An yttrium substitutional on nickel (YNi) in Ni3 Si1 (Pm3̄m, No. 221) was studied in r2SCAN meta-GGA (remark: not checked against measurements), where its Y impurity formation energy, referenced to bulk Y and bulk Ni equals 2.50 eV.